1. HfZrO4 [Pc], F on O's site next to Y on Hf's site, polar orthorhombic phase, Hf and Zr in alternate (001) planes, charge +1, spin 1/2, on the O site with 2 Hf and 1 Zr at a mean 2.11 Å, about C1 symmetry, nucleus: F with 1 Y at 2.20 Å, 1 Zr at 2.21 Å, 1 Hf at 2.23 Å and 1 O at 2.41 Å, part of the defect, 3.17 Å from the atom with the most spin: PBEsol on HSE06 geometries (remark: a lower, rearranged state exists; in a test radical the isotropic part was over 25% off the all-electron value) isotropic ¹⁹F hyperfine coupling a 0.77 MHz, axial ¹⁹F hyperfine coupling b (A∥ = a + 2b) 1.29 MHz